Computed values

TASK run on GaIn2N3 in Imm2 finished: mean electron effective mass = 0.09 electron masses
vdW-DF-cx run on orthorhombic Cd₃Pb₂Se₅ in Imm2 (remark: doubtful: it relaxed to a cell whose proportions differ from the given one's by over 8%) finished: mean electron effective mass = 0.58 electron masses
r2SCAN run on rhombohedral Cd₃Al₂S₅Se in R3 finished: mean electron effective mass = 0.25 electron masses
mBJ run on Ga7AlN8 in Cm, at 2 GPa finished: mean electron effective mass = 0.26 electron masses
r2SCAN run on tetragonal Li₂CaNb₂O₇ in I4/mmm finished: mean electron effective mass = 0.45 electron masses
TASK run on orthorhombic carbon diselenide (CSe₂) in Cmce, external pressure of 4 GPa finished: mean electron effective mass = 0.67 electron masses
r²SCAN+D3(BJ) run on trigonal HfSnS₂Se₂ in P-3m1 finished: mean electron effective mass = 0.47 electron masses
r2SCAN run on tetragonal Sn₂OF₂ in P4₂/nmc finished: mean electron effective mass = 0.53 electron masses
r2SCAN run on cubic platinum pernitride (PtN₂) in Pa-3, (111) biaxial strain, ε = -1.5% finished: mean electron effective mass = 0.46 electron masses
HSE06 run on rhombohedral NaScTe₂ in R-3m finished: mean electron effective mass = 0.55 electron masses
PBEsol run on monoclinic Cd₂Zn₆SeSTe₆ in Cm finished: mean electron effective mass = 0.09 electron masses
r²SCAN+D3(BJ)-ATM run on triclinic C₂H₅N₁₁O₂ in P-1, external pressure of 3 GPa (remark: doubtful) finished: mean electron effective mass = 7.06 electron masses
rMS-RPBEl run on tetragonal SnCd₂HgS₄ in I-42m finished: mean electron effective mass = 1.62 electron masses
PBEsol run on monoclinic InGa₃Al₄As₈ in C2 finished: mean electron effective mass = 0.07 electron masses
PBEsol run on monoclinic Y₂SSe₂ in C2/m (remark: doubtful) finished: mean electron effective mass = 0.37 electron masses
GLLB-SC run on Pb3STe2 in Immm, -1.5% biaxial strain in the (010) plane (remark: doubtful) finished: mean electron effective mass = 0.17 electron masses
LAK run on rhombohedral Ti₂PtNiSi₂ in R3m finished: mean electron effective mass = 3.56 electron masses
r2SCAN run on Ca3SeO6 in R-3 finished: mean electron effective mass = 0.69 electron masses
optB88-vdW+U run on monoclinic AgBi₃O₆ in P2/m, lattice fixed to that of CuBi₃O₆ (remark: doubtful) finished: mean electron effective mass = 1.24 electron masses
PBEsol run on rhombohedral InGa₃Al₂N₆ in R3, (11-20) biaxial strain, ε = -2% finished: mean electron effective mass = 0.21 electron masses
HSE06 run on tetragonal RbBe₄As₃ in P4/mmm finished: mean electron effective mass = 0.37 electron masses
LDA run on tetragonal InAlB₂As₄ in I-42m finished: mean electron effective mass = 0.23 electron masses
PBEsol run on rhombohedral Cs₂Rb₂KCuP₂ in R-3m finished: mean electron effective mass = 0.23 electron masses
HSE06 run on tetragonal MgIn₂SnN₄ in I-42m finished: mean electron effective mass = 0.13 electron masses
r2SCAN run on Sn2Cd4Se3Te3 in Cm finished: mean electron effective mass = 0.39 electron masses
vdW-DF-cx run on rhombohedral KBa₂O₆I in R-3, +1.6% uniaxial strain parallel to [11-20] finished: mean electron effective mass = 0.57 electron masses
vdW-DF-cx run on monoclinic Cd₄Se₃Te in Cm, (100) biaxial strain, ε = +1.2% finished: mean electron effective mass = 0.06 electron masses
r²SCAN+D3(BJ) run on monoclinic strontium indate (SrIn₂O₄) in C2/m, lattice fixed to that of SrBi₂O₄ finished: mean electron effective mass = 0.31 electron masses
HSE06 run on rhombohedral Cd₃ZnS₂Te₂ in R3m finished: mean electron effective mass = 0.14 electron masses
PBEsol+D3(BJ) run on triclinic AgGaCl₃Br in P1 finished: mean electron effective mass = 0.45 electron masses
LDA (VWN) run on MgPo in F-43m finished: mean electron effective mass = 0.08 electron masses
GLLB-SC run on monoclinic Hg₃SnSe₂Br₆ in C2/m finished: mean electron effective mass = 0.74 electron masses